First-principles data

Formula; Space group; System; Functional; Result
lithium yttrium sulfide LiYS2; #166; (11-20) surface, 3.9 Å film; HSE06@PBE; calculated smallest direct gap 4.278 eV
zinc-blende indium monoantimonide; #216; In(Sb)[0] defect, 32-atom cell, Sb-rich; SevenNet-0 (machine-learned potential); defect formation energy 0.99 eV
ordered W0.5Mo0.5; #40; -; DFT (r2SCAN); energy of formation 0.12 eV per atom
ordered Cd0.5Zn0.5Te; #160; -; PBEsol+D3(BJ); calculated band gap 0.53 eV